We ran r2SCAN meta-GGA on Sc<sub>7</sub>ZrAs<sub>8</sub> in Fm-3m and found that its shear modulus is 65 GPa and its Young's modulus is 159 GPa.

We ran r2SCAN+U+rVV10 on CoHPO<sub>3</sub>·H<sub>2</sub>O in P1 and found that its shear modulus is 7 GPa and its Young's modulus is 20 GPa.